{"compound": "Cu overlayer on Ni(111) at a temperature of 250 °C and a pressure of 100 Pa", "method": "Our DFT code (PBE)", "remark": "counted from water less hydrogen", "ΔE(O*) [eV]": 1.05}
{"compound": "osmium on rhenium on ruthenium (0001) at a temperature of 200 °C and a pressure of 100 Pa", "method": "VASP (RPBE)", "remark": "counted from water less hydrogen", "ΔE(O*) [eV]": -0.03}
{"compound": "Pt overlayer on Pd(111) at a temperature of 250 °C and a pressure of 100 Pa", "method": "Our DFT code (PBE)", "remark": "counted from water less hydrogen", "ΔE(O*) [eV]": 1.29}
{"compound": "Rh₃Pt/Ru(0001) at 250 °C and 1000 Pa", "method": "VASP (RPBE)", "remark": "counted from water less hydrogen", "ΔE(O*) [eV]": 0.82}
{"compound": "Ir(111) at 150 °C and 100 Pa", "method": "Our DFT code (PBE)", "remark": "counted from water less hydrogen", "ΔE(O*) [eV]": 0.98}
{"compound": "Os(0001) at 90 °C and 10000 Pa", "method": "VASP (RPBE)", "remark": "counted from water less hydrogen", "ΔE(O*) [eV]": 0.07}
{"compound": "Pt/Rh(111) at +0.5% strain, 180 °C, 10000 Pa", "method": "VASP (RPBE)", "remark": "counted from water less hydrogen", "ΔE(O*) [eV]": 1.94}
{"compound": "Cu/Ru(0001) (ε = −1%, T = 70 °C, p = 10 Pa)", "method": "VASP (RPBE)", "remark": "counted from water less hydrogen", "ΔE(O*) [eV]": 0.81}